Calculated properties

crystal, space group, system, method, remark, result
bare Ru(0001), -, "Cl atom (bonded to 3 Ru of the surface) of reacted AlMeCl2 (split into CH3AlCl (on Ru) and Cl (on Ru)), coverage 0.99 per nm²", r2SCAN on r2SCAN+rVV10 geometries, other products may be lower, "Cl Bader charge (ground state) -0.47 e; net Bader charge of the core-ionized chlorine atom, core-hole charge included -0.03 e; screening electrons gained by the adsorbate with the core hole (Bader count, which overstates charge transfer) 0.60"
IrAl, Pm-3m, "Cl trapped at a vacancy of Ir, Cl next to 8 Al and 1 Ir", DFT (r2SCAN), "the real crystal is probably full of vacancies, unlike this ideal one", Bader charge on Cl -1.09 e; Cl Bader volume 16.4 Å^3
amorphous Al2O3 with 7.2 F per nm², -, "Cl atom (bonded to B, and to Al of the surface; Cl-B 2.08 Å, Cl-surface Al 2.25 Å) of intact adsorbed BCl3, coverage 0.90 per nm²", r2SCAN on r2SCAN+rVV10 geometries, "one small patch, and a learned potential made the glass; the surface is metastable, as it has a lower form; partly dissociated, with a bond stretched by over 18%; at best metastable, as a reacted form is lower; a bond of the surface opens", "Cl Bader charge (ground state) -0.71 e; net Bader charge of the core-ionized chlorine atom, core-hole charge included 0.03 e; screening electrons gained by the adsorbate with the core hole (Bader count, which overstates charge transfer) 0.14"
"hydroxylated monoclinic HfO2(-111), with 2.3 terminal OH and 2.3 bridging OH per nm²", -, "Cl atom (bonded to Hf of the surface; accepting an H bond from O) of reacted SiCl4 (split into Cl3Si (on Hf and O) and Cl (on Hf)), coverage 0.76 per nm²", r2SCAN on r2SCAN+rVV10 geometries, other products may be lower, "Cl Bader charge (ground state) -0.72 e; net Bader charge of the core-ionized chlorine atom, core-hole charge included 0.04 e; screening electrons gained by the adsorbate with the core hole (Bader count, which overstates charge transfer) 0.20"
α-cristobalite SiO2(101) with 4.9 single silanols per nm², -, "Cl atom (bonded to Mo; one of 4 alike) of intact adsorbed MoOCl4, coverage 0.61 per nm²", r2SCAN on r2SCAN+rVV10 geometries, -, "Cl Bader charge (ground state) -0.44 e; net Bader charge of the core-ionized chlorine atom, core-hole charge included 0.10 e; screening electrons gained by the adsorbate with the core hole (Bader count, which overstates charge transfer) 0.08; range of initial-state Cl 2p3/2 core-level shifts among like atoms (max − min) 0.15 eV"
Cu (copper), Fm-3m, chlorine on the copper sublattice at the γ_us configuration for (111) slip by 1/6[11-2], DFT (r2SCAN), -, "chlorine Bader net charge at the nearest site to the fault plane -0.60 e; nearest-neighbor distance of Cl on the site nearest the fault plane 2.475 Å; Q_Bader(Cl), far from the fault -0.60 e; shortest interatomic distance to Cl at a site far from the fault 2.599 Å; defect relaxation volume away from the fault, in the bulk-like region 8.6 Å^3"
clean Rh(111), -, "Cl atom (in Cl2Si; bonded to Si, and to Rh of the surface; one of 2 alike) of reacted Si2Cl6 (split into 2 × Cl2Si (on Rh) and 2 × Cl (on Rh)), coverage 1.01 × 10¹⁴ cm⁻²", r2SCAN on r2SCAN+rVV10 geometries, other products may be lower, "Cl Bader charge (ground state) -0.66 e; net Bader charge of the core-ionized chlorine atom, core-hole charge included -0.07 e; screening electrons gained by the adsorbate with the core hole (Bader count, which overstates charge transfer) 0.84; range of initial-state Cl 2p3/2 core-level shifts among like atoms (max − min) 0.08 eV"
clean (0001) surface of β-Si3N4, -, "Cl atom (bonded to Si of the surface) of reacted SiH2Cl2 (split into ClH2Si (on N and Si) and Cl (on Si)), coverage 0.67 × 10¹⁴ cm⁻²", r2SCAN on r2SCAN+rVV10 geometries, "the surface is metastable, as it has a lower form; other products may be lower", "Cl Bader charge (ground state) -0.75 e; net Bader charge of the core-ionized chlorine atom, core-hole charge included 0.01 e; screening electrons gained by the adsorbate with the core hole (Bader count, which overstates charge transfer) 0.21"
bare Mo(110), -, "Cl atom (bonded to 3 Mo of the surface) of the adsorbed product of the step TiCl4 → TiCl3* + Cl*, coverage 0.89 per nm²", r2SCAN on r2SCAN+rVV10 geometries, the product may have lower forms, "Cl Bader charge (ground state) -0.66 e; net Bader charge of the core-ionized chlorine atom, core-hole charge included -0.12 e; screening electrons gained by the adsorbate with the core hole (Bader count, which overstates charge transfer) 0.51"
"bare, unpassivated (110) RuAl", -, "Cl atom (bonded to Al and 2 Ru of the surface) of reacted AlMeCl2 (split into CH3AlCl (on Ru) and Cl (on Al and Ru)), coverage 1.00 × 10¹⁴ cm⁻²", r2SCAN on r2SCAN+rVV10 geometries, other products may be lower, "Cl Bader charge (ground state) -0.65 e; net Bader charge of the core-ionized chlorine atom, core-hole charge included -0.12 e; screening electrons gained by the adsorbate with the core hole (Bader count, which overstates charge transfer) 0.53"
"AlN(0001) with three NH2 and one NH3 per four outermost Al atoms, one on each", -, "Cl atom (bonded to Mo; one of 2 alike) of intact adsorbed MoO2Cl2, coverage 1.00 × 10¹⁴ cm⁻²", r2SCAN on r2SCAN+rVV10 geometries, the slab has an unscreened polarization field, Cl Bader charge (ground state) -0.49 e; range of initial-state Cl 2p3/2 core-level shifts among like atoms (max − min) 0.20 eV
"bare Si(100), with buckled dimers (p(2×2))", -, "Cl atom (bonded to Si of the surface) of reacted SiMeCl3 (split into CH3Cl2Si (on Si) and Cl (on Si)), coverage 0.85 per nm²", r2SCAN on r2SCAN+rVV10 geometries, other products may be lower, "Cl Bader charge (ground state) -0.77 e; net Bader charge of the core-ionized chlorine atom, core-hole charge included -0.03 e; screening electrons gained by the adsorbate with the core hole (Bader count, which overstates charge transfer) 0.16"